formula; symmetry; case; theory; remark; result
Pt₂ZnGa₂; P3̄m1; -; optB86b-vdW; -; electronic density of states near the Fermi level (within about 0.4 eV) 0.314 states/eV per atom
Sr₂Cu₆As₅; I4/mmm; -; r2SCAN+rVV10+SOC; -; electronic density of states near the Fermi level (within about 0.4 eV) 0.281 states/eV per atom
Fe₂GaSi; P4/mmm; -; r²SCAN; -; "electronic density of states near the Fermi level (within about 0.4 eV) 0.767 states/eV per atom; largest atomic spin magnetic moment 0.111 Bohr magnetons"
L12 TiPt₃; Pm3̄m; Ta-on-Ti substitution, 1 in every 8 substituted; r²SCAN; -; electronic density of states near the Fermi level (within about 0.4 eV) 0.822 states/eV per atom
Sr2PtZn; Amm2; -; PBEsol; -; electronic density of states near the Fermi level (within about 0.4 eV) 0.543 states/eV per atom
Cr2GaC MAX phase; P63/mmc; Sc substituting for Cr, 1 in 16; PBEsol; doubtful; "electronic density of states near the Fermi level (within about 0.4 eV) 0.823 states/eV per atom; spin polarization near the Fermi level 8.86 %; total spin magnetic moment of the cell 4.278 Bohr magnetons; largest atomic spin magnetic moment 0.635 Bohr magnetons"
Zr2Rh2InGa; Amm2; -; HSE06; -; electronic density of states near the Fermi level (within about 0.4 eV) 0.542 states/eV per atom
HfZr₃CN₃; Pm3̄m; -; PBEsol; -; electronic density of states near the Fermi level (within about 0.4 eV) 0.302 states/eV per atom
YbScBi₄O₈I₂; I4/mmm; -; PBEsol; -; "electronic density of states near the Fermi level (within about 0.4 eV) 0.320 states/eV per atom; energy of mixing ΔE_mix (reference states: YbBi₂O₄I and ScBi₂O₄I, both in space group P4/mmm) -10.01 meV per atom"
W₇MoN₈; P2; neutral W vacancy (site 3 of 4), 32 atoms per supercell; r²SCAN; -; electronic density of states near the Fermi level (within about 0.4 eV) 0.427 states/eV per atom
Ge₆Si₅C; Pm; Al-on-Si substitution (site 2 of 5), 1 in every 10 substituted; GFN1-xTB (tight binding); -; electronic density of states near the Fermi level (within about 0.4 eV) 0.201 states/eV per atom
YPd₄Al₃; R3̄m; neutral Pd vacancy (14-fold site), 32 atoms per supercell; HSE06; -; electronic density of states near the Fermi level (within about 0.4 eV) 0.336 states/eV per atom